| crystal | symmetry | system | theory | static permittivity | observed |
|---|---|---|---|---|---|
| ZrNCl | R-3m | at 3 GPa | PBE+D3(BJ) | 12.6 | - |
| monoclinic Sc2InAlN4 | Cm | pressurized to 2.5 GPa | GGA-PBE | 44.2 | - |
| NaCl-type magnesium telluride | - | - | GGA-PBEsol | 22.3 | MgTe (β, wurtzite, P63mc): static permittivity = 6.1 |
| elpasolite (dipotassium sodium aluminum hexafluoride) | - | +2% (111) biaxial strain, out-of-plane dimension fixed | r²SCAN | 7.0 | - |
| anatase TiO2 | I41/amd | -0.5% uniaxial strain along [110] | GGA-PBE | 57.2 | unstrained TiO2 (anatase, I41/amd): static permittivity = 31 (298 K, at 1 MHz) |
| tetragonal lanthanum copper oxyselenide | P4/nmm | - | GGA-PBEsol | 20.4 | - |
| hexagonal Al2SeS | P-6m2 | +1.6% (0001) biaxial strain | PBE+D3(BJ) | 8.3 | - |
| tetragonal anhydrous magnesium chloride | P4_2/mnm | +2% (001) biaxial strain, out-of-plane dimension fixed | GGA-PBE | 11.6 | - |